Calculated properties

Calculations on tetragonal Sr2NiPd3Sn4 (No. 115) with DFT (r2SCAN) yield a states at Fermi level with spin-orbit coupling of 0.50 per eV per atom. With DFT (r2SCAN), we obtain for Ta3Nb2Ru (Imma) a states at Fermi level with spin-orbit coupling of 0.77 per eV per atom and a cohesive energy with spin-orbit coupling of 7.11 eV/atom. Calculations on cubic BaPt4In (No. 216) with DFT (r2SCAN) yield a states at Fermi level with spin-orbit coupling of 0.33 per eV per atom. Calculations on monoclinic SrPdPtBi2 (No. 11) with r2SCAN+rVV10 yield a states at Fermi level with spin-orbit coupling of 0.46 per eV per atom. Calculations on orthorhombic RhPd14Sn (No. 38) with DFT (r2SCAN) yield a states at Fermi level with spin-orbit coupling of 1.23 per eV per atom. With DFT (r2SCAN), we obtain for orthorhombic TaRhCu (No. 44) a states at Fermi level with spin-orbit coupling of 0.57 per eV per atom and a cohesive energy with spin-orbit coupling of 5.89 eV/atom. Calculations on cubic MgVRuIr (No. 216) with DFT (r2SCAN) yield a states at Fermi level with spin-orbit coupling of 0.09 per eV per atom and a cohesive energy with spin-orbit coupling of 5.16 eV/atom. Calculations on orthorhombic ordered BaTe0.5Se1.5 (No. 71) with r2SCAN+rVV10 yield a states at Fermi level with spin-orbit coupling of 0.15 per eV per atom. Calculations on Ni3Ir (Pmm2) with DFT (r2SCAN) yield a states at Fermi level with spin-orbit coupling of 1.44 per eV per atom and a cohesive energy with spin-orbit coupling of 4.98 eV/atom. With DFT (r2SCAN), we obtain for Mg5Ir6Si (Immm) a states at Fermi level with spin-orbit coupling of 0.51 per eV per atom and a cohesive energy with spin-orbit coupling of 4.74 eV/atom. Calculations on trigonal Ti4Sn2CN (No. 164) with DFT (r2SCAN) yield a states at Fermi level with spin-orbit coupling of 0.58 per eV per atom. Calculations on V5W2Mo (I4/mmm) with DFT (r2SCAN) yield a states at Fermi level with spin-orbit coupling of 1.07 per eV per atom. With DFT (r2SCAN), we obtain for rhombohedral CaYMg2Au4 (No. 166) a states at Fermi level with spin-orbit coupling of 0.44 per eV per atom. With DFT (r2SCAN), we obtain for orthorhombic YIrIn4 (No. 51) a states at Fermi level with spin-orbit coupling of 0.33 per eV per atom. Calculations on HfCrGa2 (Pnma) with DFT (r2SCAN) yield a states at Fermi level with spin-orbit coupling of 0.45 per eV per atom. Calculations on ZrPt8Al2 (Immm) with DFT (r2SCAN) yield a states at Fermi level with spin-orbit coupling of 0.56 per eV per atom and a cohesive energy with spin-orbit coupling of 5.70 eV/atom. With DFT (r2SCAN), we obtain for monoclinic Y2Pt6Sn (No. 12) a states at Fermi level with spin-orbit coupling of 0.40 per eV per atom. Calculations on tetragonal TaIr3In2 (No. 123) with DFT (r2SCAN) yield a states at Fermi level with spin-orbit coupling of 0.54 per eV per atom. With DFT (r2SCAN), we obtain for cubic Hf4Fe7Ge6 (No. 229) a states at Fermi level with spin-orbit coupling of 0.45 per eV per atom. With DFT (r2SCAN), we obtain for tetragonal EuAu5Ga (No. 119) a states at Fermi level with spin-orbit coupling of 0.62 per eV per atom. With DFT (r2SCAN), we obtain for tetragonal Ta2MnFeIr2Zn2 (No. 115) a states at Fermi level with spin-orbit coupling of 0.55 per eV per atom and a cohesive energy with spin-orbit coupling of 5.17 eV/atom. Calculations on GdAu2Zn3 (P6/mmm) with DFT (r2SCAN) yield a states at Fermi level with spin-orbit coupling of 0.40 per eV per atom. With r2SCAN+rVV10, we obtain for RhIrSb6 (C2/m) a states at Fermi level with spin-orbit coupling of 0.001 per eV per atom. With DFT (r2SCAN), we obtain for FeSi-type PtGa a states at Fermi level with spin-orbit coupling of 0.21 per eV per atom.